Computed values

HBr on H-terminated Si(111), all top-layer Si dangling bonds capped by H, molecular adsorption, coverage 0.87 nm⁻² by CCSD(T)-corrected RPA+rSE//r2SCAN+rVV10 (remark: not checked against measurements) -> binding energy to the surface (negative if bound) -0.13 eV
PhSH adsorbed on bare Cu(111), molecular adsorption, coverage 1.14 nm⁻² by vdW-DF2 (remark: the same calculation in r2SCAN+rVV10 missed its lab check) -> binding energy to the surface (negative if bound) -0.62 eV
NbF₃ adsorbed on the Si-terminated NbSi₂(101̄2) surface by r2SCAN+rVV10//rev-vdW-DF2 (remark: the same calculation in rev-vdW-DF2 missed its lab check; the surface itself rearranges; some starts fell apart, so it may be short-lived) -> ΔE_ads (negative for stable adsorption) -3.68 eV, ΔE_f (vs. Nb(s), HF(g), H₂(g)) -4.36 eV
SiH₃Cl on (010)-oriented NiSi with a mixed Ni/Si terminating layer (crystal axes chosen so that b < a < c) by RPBE//rev-vdW-DF2 (remark: the same calculation in rev-vdW-DF2 missed its lab check; some starts fell apart, so it may be short-lived) -> ΔE_ads (negative for stable adsorption) -0.22 eV, formation energy w.r.t. SiH₄(g) + HCl(g) + H₂(g) -0.90 eV
acetic acid adsorbed on bare monoclinic ZrO2(-111), molecular adsorption, coverage 0.75 nm⁻² by HSE06-D3//r2SCAN+rVV10 (remark: at best metastable, as a reacted form is lower in r2SCAN+rVV10) -> binding energy to the surface (negative if bound) -1.69 eV
SiMe3Cl adsorbed on a free monolayer of MoS2, with one top S in 16 missing, molecular adsorption, coverage 0.72 nm⁻² by r2SCAN+rVV10 (remark: not checked against measurements) -> binding energy to the surface (negative if bound) -0.44 eV
CF₂O/Ir(111) by r2SCAN+rVV10//rev-vdW-DF2 (remark: the same calculation in rev-vdW-DF2 missed its lab check) -> ΔE_ads (negative for stable adsorption) -0.77 eV, formation energy (gas-phase reference states: H₂O, CH₄, HF, H₂) 2.23 eV
CH₃Cl adsorbed on the Al/Sc termination of Al₃Sc(111) by rev-vdW-DF2 (remark: this method missed its lab check) -> ΔE_ads (negative for stable adsorption) -0.60 eV, formation energy w.r.t. CH₄(g) + HCl(g) + H₂(g) 0.24 eV
EtI adsorbed on amorphous Si2N2O with 1.7 NH2, 3.4 OH and 3.4 NH per nm², molecular adsorption, coverage 0.85 nm⁻² by RPBE-D3//r2SCAN+rVV10 (remark: not checked against measurements; one small patch, and a learned potential made the glass; the surface is metastable, as it has a lower form) -> binding energy to the surface (negative if bound) -0.55 eV
CO on clean Cu₂O(111), molecular adsorption, coverage 0.81 nm⁻² by ωB97M-V//r2SCAN+rVV10 (remark: distant slab atoms move, so it may depend on the cell's size; the surface is metastable, as it has a lower form) -> binding energy to the surface (negative if bound) -1.26 eV
adsorbed H₂O₂ on hydroxylated anatase-TiO₂(001), 4.7 terminal OH/nm², molecular adsorption, coverage 0.78 nm⁻² by ωB97M-V//r2SCAN+rVV10 (remark: not checked against measurements; the real surface's reconstruction is left out) -> binding energy to the surface (negative if bound) -0.71 eV
AlMeCl2 adsorbed on Si0.5Ge0.5(100)-(2×1), with one H on each dimer atom, molecular adsorption, coverage 0.82 nm⁻² by ωB97M-V//r2SCAN+rVV10 (remark: not checked against measurements; one random arrangement of the alloy; counts from the monomer, though the vapour can be largely dimers) -> binding energy to the surface (negative if bound) -0.80 eV
EtSH adsorbed on hydroxylated bixbyite In2O3(111), with 3.4 bridging OH per nm², molecular adsorption, coverage 0.56 nm⁻² by ωB97M-V//r2SCAN+rVV10 (remark: not checked against measurements; at best metastable, as a reacted form is lower in r2SCAN+rVV10) -> binding energy to the surface (negative if bound) -0.81 eV
atomic Cl adsorbed on hydroxylated wurtzite ZnO(10-10), with 3.0 terminal OH, 3.0 bridging OH and 3.0 H2O per nm², coverage of 0.75 × 10¹⁴ cm⁻² by r2SCAN+rVV10 (remark: not checked against measurements) -> binding energy to the surface (negative if bound) -1.19 eV, E_ads (vs. ½ Cl₂) 0.12 eV
GeH₄ on α-quartz SiO₂(0001) with 9.7 geminal silanols per nm², molecular adsorption, coverage 0.70 nm⁻² by rev-vdW-DF2//r2SCAN+rVV10 (remark: the same calculation in r2SCAN+rVV10 missed its lab check) -> binding energy to the surface (negative if bound) -0.16 eV
atomic O adsorbed on bare θ-TaN(0001), ending in Ta, coverage of 1.12 × 10¹⁴ cm⁻² by r2SCAN+rVV10 (remark: this method missed its lab check; the surface is metastable, as it has a lower form) -> binding energy to the surface (negative if bound) -8.63 eV, E_ads (vs. ½ O₂) -5.80 eV
SiI₂ adsorbed on the Si-terminated Mo₅Si₃(110) surface by rev-vdW-DF2 (remark: this method missed its lab check) -> ΔE_ads (negative for stable adsorption) -2.82 eV, formation energy w.r.t. HI(g) + SiH₄(g) + H₂(g) -2.91 eV
SiF₄ on fluorinated α-Al₂O₃(0001) with 15.3 bridging F/nm², molecular adsorption, coverage 0.73 nm⁻² by HSE06-D3//r2SCAN+rVV10 (remark: not checked against measurements) -> binding energy to the surface (negative if bound) -0.26 eV
NH₃ on clean ZrN(100), molecular adsorption, coverage 0.73 nm⁻² by vdW-DF2 (remark: the same calculation in r2SCAN+rVV10 missed its lab check; the program warned about an electronic state) -> binding energy to the surface (negative if bound) -0.93 eV
C2H2 adsorbed on Mo/N-terminated β-Mo2N(001) by optB88-vdW//rev-vdW-DF2 (remark: the same calculation in rev-vdW-DF2 missed its lab check) -> ΔE_ads (negative for stable adsorption) -2.66 eV, E_form using CH₄ gas and H₂ gas as references 1.77 eV
MoOI adsorbed on Mo(110) precovered with 10.7 O per nm², 1.12 nm² cell by r2SCAN+rVV10//rev-vdW-DF2 (remark: the same calculation in rev-vdW-DF2 missed its lab check on clean surfaces; the layer rearranges into a higher form than its reference, and a lower one may exist; the layer has a lower arrangement that the search missed) -> ΔE_ads (negative for stable adsorption) -4.80 eV, change in E_ads with respect to the pristine surface (positive = less strongly bound) 1.82 eV
benzaldehyde adsorbed on Ru(0001), with a quarter layer of O in hcp hollows (2×2), molecular adsorption, coverage 0.99 nm⁻² by rev-vdW-DF2 (remark: not checked against measurements; a bond of the surface opens) -> binding energy to the surface (negative if bound) -1.62 eV
SiCl₄ on Ge(100)-(2×1) with each dimer atom capped by a single H, molecular adsorption, coverage 0.78 nm⁻² by ωB97M-V//r2SCAN+rVV10 (remark: not checked against measurements) -> binding energy to the surface (negative if bound) -0.44 eV
HNMe2 adsorbed on bare CoSi2(111), ending in a Si-Co-Si trilayer, molecular adsorption, coverage 0.91 nm⁻² by vdW-DF2 (remark: not checked against measurements) -> binding energy to the surface (negative if bound) -0.84 eV
EtCpH adsorbed on Ni-terminated δ-Ni2Si(100) (axes b < a < c), EtCpH: 1-ethylcyclopentadiene by r2SCAN+rVV10//rev-vdW-DF2 (remark: the same calculation in rev-vdW-DF2 missed its lab check) -> ΔE_ads (negative for stable adsorption) -2.50 eV, E_form using CH₄ gas and H₂ gas as references 5.53 eV
Al(N(CH3)2)2(dmap) adsorbed on Al/Ni-terminated NiAl(110), dmap: 1-dimethylamino-2-propoxide by RPBE//rev-vdW-DF2 (remark: the same calculation in rev-vdW-DF2 missed its lab check) -> ΔE_ads (negative for stable adsorption) -0.25 eV, formation energy relative to Al(s), CH₄(g), H₂O(g), NH₃(g) and H₂(g) 8.67 eV
AlMe2Cl adsorbed on bare zinc-blende ZnS(110), molecular adsorption, coverage 0.82 nm⁻² by r2SCAN+rVV10 (remark: this method missed its lab check; counts from the monomer, though the vapour can be largely dimers) -> binding energy to the surface (negative if bound) -1.61 eV
CH3OH adsorbed on Al-terminated Al3Ta(110) by rev-vdW-DF2 (remark: this method missed its lab check) -> ΔE_ads (negative for stable adsorption) -0.74 eV, formation energy w.r.t. CH₄(g) + H₂O(g) + H₂(g) 0.43 eV
acetone adsorbed on 4H-SiC(0001), with one OH on each top Si atom, coverage 1.02 per nm², intact by RPBE-D3//r2SCAN+rVV10 (remark: not checked against measurements; an idealized termination) -> binding energy to the surface (negative if bound) -0.32 eV
pyridine adsorbed on bare β-Si3N4(0001), molecular adsorption, coverage 0.67 nm⁻² by r2SCAN+rVV10 (remark: not checked against measurements; the surface is metastable, as it has a lower form) -> binding energy to the surface (negative if bound) -4.90 eV
Zr(NEtMe)4 adsorbed on a free sheet of graphene, coverage 0.77 per nm², intact by rev-vdW-DF2//r2SCAN+rVV10 (remark: not checked against measurements) -> binding energy to the surface (negative if bound) -0.74 eV
AlMe2Cl adsorbed on a free monolayer of WSe2, molecular adsorption, coverage 0.66 nm⁻² by HSE06-D3//r2SCAN+rVV10 (remark: not checked against measurements; counts from the monomer, though the vapour can be largely dimers) -> binding energy to the surface (negative if bound) -0.90 eV